Calculated properties

r2SCAN+D4 run on BiLaS2I2 [Pmm2, no. 25] finished: m*_DOS,e = 1.48 m₀, minimum energy separation to the next conduction band for states near the CBM = 0.94 eV, smallest principal value of the conduction-band effective mass tensor = 0.11 m₀, splitting between the lowest and next conduction bands at the conduction band minimum = 1.16 eV, valence-band DOS effective mass = 1.53 m₀, smallest separation ΔE_min to the next band for near-edge hole states = 0.15 eV
r2SCAN+rVV10 run on BaTe [Pm-3m, no. 221] finished: m*_DOS,e = 0.74 m₀, smallest principal value of the conduction-band effective mass tensor = 0.35 m₀, maximum directional electron effective mass = 0.35 m₀, splitting between the lowest and next conduction bands at the conduction band minimum = 0.00 eV, valence-band DOS effective mass = 0.90 m₀, hole effective mass in the lightest direction = 0.33 m₀
r2SCAN+rVV10 run on AuAgI2 [I-42d, no. 122] finished: m*_DOS,e = 0.13 m₀, smallest principal value of the conduction-band effective mass tensor = 0.13 m₀, maximum directional electron effective mass = 0.14 m₀, splitting between the lowest and next conduction bands at the conduction band minimum = 2.47 eV, valence-band DOS effective mass = 1.79 m₀, hole effective mass in the lightest direction = 0.71 m₀
r2SCAN+rVV10 run on Cu4ZrTe4 [P-43m] finished: m*_DOS,e = 2.96 m₀, smallest principal value of the conduction-band effective mass tensor = 1.01 m₀, maximum directional electron effective mass = 1.01 m₀, splitting between the lowest and next conduction bands at the conduction band minimum = 0.27 eV, valence-band DOS effective mass = 5.88 m₀, hole effective mass in the lightest direction = 1.21 m₀
r2SCAN+rVV10 run on Sn2ZrSeS5 [P3m1, no. 156] finished: m*_DOS,e = 2.38 m₀, smallest principal value of the conduction-band effective mass tensor = 0.41 m₀, maximum directional electron effective mass = 21.44 m₀, splitting between the lowest and next conduction bands at the conduction band minimum = 0.29 eV, valence-band DOS effective mass = 1.20 m₀, hole effective mass in the lightest direction = 0.28 m₀
DFT (r2SCAN) run on PbSrS2 [I4_1/amd, no. 141] finished: m*_DOS,e = 1.05 m₀, smallest principal value of the conduction-band effective mass tensor = 0.23 m₀, maximum directional electron effective mass = 1.62 m₀, splitting between the lowest and next conduction bands at the conduction band minimum = 0.02 eV, valence-band DOS effective mass = 1.73 m₀, hole effective mass in the lightest direction = 0.25 m₀
r2SCAN+rVV10 run on Li3BiS3 [Pmn21] finished: m*_DOS,e = 1.01 m₀, smallest principal value of the conduction-band effective mass tensor = 0.18 m₀, splitting between the lowest and next conduction bands at the conduction band minimum = 0.17 eV, valence-band DOS effective mass = 1.21 m₀, hole effective mass in the lightest direction = 0.30 m₀, largest principal effective mass of holes = 28.2 m₀
r2SCAN+rVV10 run on Cd4CsAs2I3 [P-4m2, no. 115] finished: m*_DOS,e = 0.16 m₀, smallest principal value of the conduction-band effective mass tensor = 0.14 m₀, maximum directional electron effective mass = 0.22 m₀, splitting between the lowest and next conduction bands at the conduction band minimum = 1.07 eV, valence-band DOS effective mass = 3.91 m₀, hole effective mass in the lightest direction = 0.42 m₀
r2SCAN+rVV10 run on Te2Cl [Pnma] finished: m*_DOS,e = 4.59 m₀, smallest principal value of the conduction-band effective mass tensor = 0.70 m₀, maximum directional electron effective mass = 2.88 m₀, splitting between the lowest and next conduction bands at the conduction band minimum = 0.44 eV, valence-band DOS effective mass = 1.16 m₀, hole effective mass in the lightest direction = 0.20 m₀
DFT (r2SCAN) run on SrCaTe2O6 [P2_1/c, no. 14] finished: m*_DOS,e = 4.81 m₀, smallest principal value of the conduction-band effective mass tensor = 1.00 m₀, maximum directional electron effective mass = 7.95 m₀, splitting between the lowest and next conduction bands at the conduction band minimum = 0.21 eV, valence-band DOS effective mass = 1.89 m₀, hole effective mass in the lightest direction = 0.96 m₀
r2SCAN+U+rVV10 run on MnHgBr4 [R-3m, no. 166] finished: m*_DOS,e = 0.32 m₀, minimum energy separation to the next conduction band for states near the CBM = 1.51 eV, smallest principal value of the conduction-band effective mass tensor = 0.44 m₀, maximum directional electron effective mass = 0.67 m₀, splitting between the lowest and next conduction bands at the conduction band minimum = 2.18 eV, valence-band DOS effective mass = 3.11 m₀
r2SCAN+rVV10 run on Cd3TeO6 [P2_1/c, no. 14] finished: m*_DOS,e = 0.21 m₀, smallest principal value of the conduction-band effective mass tensor = 0.21 m₀, maximum directional electron effective mass = 0.22 m₀, splitting between the lowest and next conduction bands at the conduction band minimum = 3.34 eV, valence-band DOS effective mass = 5.36 m₀, hole effective mass in the lightest direction = 2.77 m₀